Q: What does ωB97M-V//r2SCAN+rVV10 give for SiMe3(NHSiMe3) adsorbed on amorphous SiO2 with 2.1 OSiMe3 and 2.1 OH per nm² (associative (non-dissociative) adsorption at 0.69 nm⁻²) (remark: not checked against measurements; one small patch, and a learned potential made the glass; the surface is metastable, as it has a lower form)?
A: The adsorption energy (negative if bound) is -0.88 eV.

Task: estimate the r2SCAN+rVV10 result for vacancy-compensated Sc-doped ZrO2 (monoclinic, P21/c) with 6.25% Sc on cation sites and 1.56% vacancies on O sites (in-plane lattice fixed to the polar phase's (001) plane at +2% biaxial strain, most stable orientation of this phase, one Zr30Sc2O63 special quasirandom structure) (remark: not checked against measurements).
Answer: shortest edge of the pseudocubic cell 5.155 Å, middle edge of the pseudocubic cell 5.161 Å and longest edge of the pseudocubic cell 5.365 Å

Task: estimate the ωB97M-V/SMD//B3LYP-D4 result for the third transition state in the aqueous cleavage of the Si-Si bond of SiH(SiH3)2-SiH3 (a cluster model of silicon) by F⁻ with NH4⁺ (3 further explicit waters, etchant at 1 mol/L, its parts already together, associative path; at this point: H transfer).
Answer: intrinsic atomic orbital charge on the central Si 0.68 e and intrinsic atomic orbital charge on the leaving Si -0.14 e

Task: estimate the ωB97M-V//ωB97X-D3(BJ) result for gaseous YBr2(NH2) (name: amidodibromoyttrium) (remark: not checked against measurements).
Answer: vertical ionization energy 9.89 eV, adiabatic ionization energy 9.10 eV, vertical electron affinity 0.86 eV, adiabatic electron affinity 1.01 eV and anion vertical detachment energy 1.17 eV

Q: What does r2SCAN+rVV10 give for TiO2:Si (rutile, 1 Si_Ti in 16 f.u.) (stress-free, space group Fmmm) (remark: not checked against measurements)?
A: The share of O in the valence band edge is 0.97 and the share of Ti in the conduction band edge is 0.95.

Task: estimate the HSE06 result for substitutional I on the Te site in freestanding 2H-MoTe2 monolayer (remark: may be a broken-symmetry spin state; such sites, shapes and spins missed their lab check).
Answer: net spin moment (charge 0) 1 μB

Q: What does ωB97M-V//ωB97X-D3(BJ) give for gaseous SiF3(SMe) (name: trifluoro(methanethiolato)silane)?
A: The change in the cation's energy on relaxing from the neutral's geometry is -0.43 eV.

Task: estimate the binary-encounter-Bethe (BEB) theory on Hartree-Fock orbitals with an ωB97M-V threshold result for gaseous SbEt (name: ethylantimony) (remark: not checked against measurements).
Answer: peak total electron-impact ionization cross section 10.9 Å² and electron energy at the peak of the ionization cross section 58 eV